{"formula": "TaMoReSe6", "sg": "Cm", "case": "sheet, number of layers: 1", "xc": "r2SCAN+D3(BJ)", "enthalpy of formation [eV per atom]": -0.64}
{"formula": "K2BF6", "sg": "Cm", "xc": "r2SCAN+rVV10", "enthalpy of formation [eV per atom]": -2.77}